According to DFT-r2SCAN, Th2N2Te in I4/mmm, No. 139 has a calculated band gap of 2.0 eV.
At the DFT-HSE06 level, Ag3PTe4 in Pmn21 shows a calculated band gap of 0.6 eV.
According to DFT-HSE06, RaBiO2Br in Cmcm, No. 63 has a calculated band gap of 4.1 eV.
According to DFT-HSE06, CuHg2GaS4 in I-4, No. 82 has a calculated band gap of 1.0 eV.
According to DFT-HSE06, Ca2ZnO3 in Cmc21, No. 36 has a calculated band gap of 4.1 eV.
According to G0W0 with spin-orbit coupling, Na2W2O7 in Cmc21, No. 36 has a calculated band gap of 3.9 eV.
At the DFT-HSE06 level, Zn2SiO5 in Imm2, No. 44 shows a calculated band gap of 4.5 eV.
At the DFT-r2SCAN level, Ta2V3Si in P63/mmc, No. 194 shows a calculated band gap of 0.0 eV.
According to DFT-r2SCAN, La12Co6Ge in Im-3, No. 204 has a calculated band gap of 0.0 eV.
According to HSEsol, GaAl3Sb4 in P-43m has a calculated band gap of 1.1 eV.
According to DFT-HSE06, Ag2GaBO4 in I-4, No. 82 has a calculated band gap of 2.1 eV.
According to G0W0 with spin-orbit coupling, PbZrO4 in I41/a, No. 88 has a calculated band gap of 3.1 eV.
At the DFT-r2SCAN level, PaMnSi in Pnma shows a calculated band gap of 0.0 eV.
According to DFT-HSE06, K2NiF4-type K2MgF4 has a calculated band gap of 8.8 eV.
According to DFT-HSE06, cubic perovskite KCaCl3 has a calculated band gap of 6.1 eV.
At the DFT-r2SCAN level, Fe5Al3 in P4/mbm shows a calculated band gap of 0.0 eV.